Computed values

Crystal  Space group  System  Functional  Remark  Result
trigonal intermetallic Pt₂Al₃  P3̄m1, trigonal  N substituting for Pt in an off-center position  GGA-PBEsol  not checked against measurements; a lower pair with a displaced host atom isn't counted  formation energy above that of the most favorable N site, at the Pt-rich extreme where the formation energy of a native defect falls to zero 0.55 eV
cubic intermetallic PtAl₂  Fm3̄m, cubic  N interstitial, displacing one Pt atom from its lattice site  RPBE  not checked against measurements; a lower pair with a displaced host atom isn't counted  formation energy above that of the most favorable N site, at the Pt-rich extreme where the formation energy of a native defect falls to zero 0.00 eV; formation energy above that of the most favorable N site, at the Al-rich extreme where the formation energy of a native defect falls to zero 1.03 eV; formation energy above that of the most favorable N site, for chemical potentials at the middle of their allowed range 0.33 eV
Zr3Al  Pm-3m  interstitial N next to a vacancy of Al  GGA-PBEsol  not checked against measurements; probably only metastable against splitting into two defects  formation energy above that of the most favorable N site, at the Zr-rich extreme where the formation energy of a native defect falls to zero 1.92 eV; formation energy above that of the most favorable N site, at the Al-rich extreme where the formation energy of a native defect falls to zero 3.22 eV; formation energy above that of the most favorable N site, for chemical potentials at the middle of their allowed range 2.57 eV
cubic intermetallic OsAl  Pm3̄m, cubic  vacancy-N pair (V_Os–Nᵢ)  r2SCAN meta-GGA  not checked against measurements; a lower pair with a displaced host atom isn't counted  formation energy above that of the most favorable N site, at the Os-rich extreme where the formation energy of a native defect falls to zero 1.37 eV; formation energy above that of the most favorable N site, at the Al-rich extreme where the formation energy of a native defect falls to zero 0.41 eV; formation energy above that of the most favorable N site, for chemical potentials at the middle of their allowed range 0.89 eV
monoclinic intermetallic AuAl  P2₁/m, monoclinic  rearranged defect that replaces one Au with N, lattice parameter β = 92 deg  RPBE  not checked against measurements; a lower pair with a displaced host atom isn't counted  formation energy above that of the most favorable N site, at the Au-rich extreme where the formation energy of a native defect falls to zero 0.00 eV; formation energy above that of the most favorable N site, at the Al-rich extreme where the formation energy of a native defect falls to zero 0.00 eV; formation energy above that of the most favorable N site, for chemical potentials at the middle of their allowed range 0.00 eV